Calculated properties

When Nb2Ir2In [P4/mbm] is calculated with r2SCAN, the principal component of the electric field gradient at the iridium site is -10.3 ×10²¹ V/m² and the EFG asymmetry (Ir) is 0.76.
We ran r2SCAN on Ti3VIr2 [Pmmm] and found that its principal component of the electric field gradient at the iridium site is -15.8 ×10²¹ V/m² and its EFG asymmetry (Ir) is 0.87.
When BaScPt2Ga2 [P-3m1] is calculated with r2SCAN, the principal component of the electric field gradient at the platinum site is 28.4 ×10²¹ V/m² and the EFG asymmetry (Pt) is 0.00.
We ran r2SCAN on Y2IrGa [P2_1/m] and found that its principal component of the electric field gradient at the iridium site is 28.3 ×10²¹ V/m², its EFG asymmetry (Ir) is 0.11, its modulus of the iridium nuclear quadrupole coupling e²Qq/h is 558 MHz and its frequency of the uppermost Ir NQR line is 279 MHz.
We ran r2SCAN on BaSrIn [I4mm] and found that its principal component of the electric field gradient at the indium site is -4.85 ×10²¹ V/m², its EFG asymmetry (In) is 0.00, its modulus of the indium nuclear quadrupole coupling e²Qq/h is 90.5 MHz and its frequency of the uppermost In NQR line is 15.1 MHz.
We ran r2SCAN on Ba4Zn [I4/mmm] and found that its principal component of the electric field gradient at the zinc site is 1.16 ×10²¹ V/m², its EFG asymmetry (Zn) is 0.18, its modulus of the zinc nuclear quadrupole coupling e²Qq/h is 3.41 MHz and its frequency of the uppermost Zn NQR line is 1.02 MHz.
When TbPtGe [Pnma] is calculated with r2SCAN, the principal component of the electric field gradient at the platinum site is 15.0 ×10²¹ V/m² and the EFG asymmetry (Pt) is 0.31.
When Y2ScAuN [P4/mmm] is calculated with r2SCAN, the principal component of the electric field gradient at the gold site is 26.8 ×10²¹ V/m², the EFG asymmetry (Au) is 0.00, the modulus of the gold nuclear quadrupole coupling e²Qq/h is 354 MHz and the frequency of the uppermost Au NQR line is 177 MHz.